Simulation summary

| compound | symmetry | case | theory | remark | result |
|---|---|---|---|---|---|
| Al1 Si1 Y1 | P4/nmm | - | PET-OMat-S (machine-learned potential) | - | ΔEf -0.53 eV per atom |
| Zr2As | P4/nmm | - | DFT-PBEsol | - | average volume per atom 19.2 Å³ per atom |
| RbLi2VO4 | I-42m | - | DFT-r2SCAN | - | electron effective mass m* 3.70 m_e |
| As2 S1 Se2 | R-3m | -2.25% biaxial strain in the (0001) plane, other dimensions held | rev-vdW-DF2 | - | strain energy per atom 11.13 meV atom⁻¹; avg. in-plane stress (+ = tension) -3.631 GPa |
| Br6 Cd1 Cs1 Lu1 | P312 | - | DFT-HSE06 | - | theoretical VBM–CBM gap 4.60 eV |
| Ti2Ge | P-62m | - | MACE-MPA-0 (machine-learned potential) | - | ΔEf -0.62 eV per atom |
| Ba1 Cu1 Se3 Y1 | P2_1/m | - | PET-MAD-S 1.6 (machine-learned potential) | - | K0 46 GPa |
| Al3 Ti1 | P-1 | - | DFT (LDA) | - | average DOS within approximately ±0.4 eV of the Fermi level 0.442 states/eV per atom |
| Co2 V3 Zr1 | Fmm2 | - | MACE-MPA-0 (machine-learned potential) | - | K0 137 GPa |
| As4 In5 P1 | I-4m2 | - | SOGGA11 | - | lowest zone-centre optic mode frequency (negative when imaginary) 24.95 1/cm |
| LiInS2 | P-4m2 | - | PBEsol+D3(BJ) | - | harmonic mean of the directional hole effective masses 0.543 m_e |
| LiSrP | P4/nmm | - | PET-MAD-S 1.6 (machine-learned potential) | - | ΔEf -1.16 eV per atom |
| Cd4ZnS4Te | I-4m2 | - | r²SCAN+D3(BJ)-ATM | - | harmonic mean of the directional hole effective masses 0.549 m_e |
| Cd3 Se2 Te3 Zn2 | Imm2 | +2% biaxial strain in the (010) plane | HSE12+SOC | - | theoretical VBM–CBM gap 1.37 eV |
| Au2 Ca1 Mg2 | I4/mmm | - | PET-MAD-S 1.6 (machine-learned potential) | - | shear modulus (VRH average) 17.77 GPa; isotropic Young's modulus in the Voigt–Reuss–Hill (VRH) scheme 48.64 GPa; elastic constant C11 71.84 GPa; elastic constant C12 50.29 GPa; elastic constant C13 55.02 GPa; elastic constant C33 102.6 GPa |
| CoNi2Ga | P4/mmm | - | DFT-r2SCAN | without LO-TO splitting | highest Γ-point phonon frequency 281 1/cm |
| Cd2Zn3Se5 | I-4m2 | - | DFT (LDA) | - | average volume per atom 24.0 Å³ per atom |
| In1 Pd6 Zr1 | P4/mmm | - | HISS | - | theoretical VBM–CBM gap 0.00 eV |
| Lu1 Sc1 Te3 | Cmc2_1 | - | DFT (LDA) | - | theoretical smallest direct gap 0.592 eV |
| Cs1 H2 Li1 | R3m | - | DFT-HSE06 | without LO-TO splitting | highest Γ-point phonon frequency 845 1/cm |
| Mg6SSe5 | C2/m | - | PET-OMat-S+D3(BJ) (machine-learned potential) | - | K0 68 GPa |
| H1 I2 K1 | I4/mcm | - | vdW-DF3-opt1 | - | harmonic mean of the directional hole effective masses 0.706 m_e; shear modulus (VRH average) 6.86 GPa; isotropic Young's modulus in the Voigt–Reuss–Hill (VRH) scheme 17.66 GPa; elastic constant C11 28.05 GPa; elastic constant C12 14.05 GPa |
| Ag3 As2 O8 Sc1 | C2/m | - | DFT-r2SCAN | - | electron effective mass m* 0.38 m_e |
| Cd1 Mg2 Se1 Te3 Zn1 | Pmm2 | - | DFT-HSE06 | - | theoretical VBM–CBM gap 1.99 eV |
| Cu1 La1 S3 Sn1 | P2_1/m | +2% biaxial strain in the (001) plane, other dimensions held | DFT-PBEsol | - | lowest zone-centre optic mode frequency (negative when imaginary) 46.85 1/cm; mean electronic dielectric constant ε∞ 8.913; long-wavelength index of refraction (isotropic average) 2.985 |
| As1 Bi2 S2 | C2/m | - | TM | - | theoretical VBM–CBM gap 0.30 eV |
| Al1 Cu1 Sr2 | R3m | - | MACE-MPA-0 (machine-learned potential) | - | lowest zone-centre optic mode frequency (negative when imaginary) 74.25 1/cm |
| In3Ga2As2Bi3 | R3m | on the lattice of In3Ga2As2Sb3 | DFT-HSE06 | - | theoretical VBM–CBM gap 0.00 eV |
| Hg3 Mg1 Se4 | R3m | - | DFT-r2SCAN | - | ΔEf -0.55 eV per atom |
| H2 Lu1 O2 Y1 | P-4m2 | - | DFT-HSE06 | - | electron effective mass m* 0.77 m_e |
| Ga1 In3 Mg2 O8 | R-3m | - | RPA@r²SCAN | - | ΔEf -2.21 eV per atom |
| Ge3 Ni1 Pd2 Ti3 | Amm2 | +1.5% uniaxial strain along [100] | DFT-HSE06 | - | theoretical VBM–CBM gap 0.00 eV |